First-principles data

According to r2SCAN, KNa2POS3 (space group Cm) has an electron mass in a direction 2° away from the perpendicular to the b–c plane of 0.85 mₑ, a m_e* along b of 1.8 mₑ and an electron effective mass along a direction 2° from [001] of 7.8 mₑ. According to r2SCAN, monoclinic Ba5In (space group C2/m) has a ρλ product along the least favorable axis of 106 ×10⁻¹⁶ Ω m².